Compound	System	Functional	Remark	¹¹⁵In quadrupole coupling C_Q (eQV_zz/h) [MHz]
low-density a-InGaZnO₄ (ρ = 5.53 g/cm³)	In atom (bonded to 6 O at 2.10 to 2.28 Å), quenched, defect-free, sample ID 8	HSE06 on r2SCAN geometries	such values missed their lab check, which had only other elements; a learned potential made the glass	-137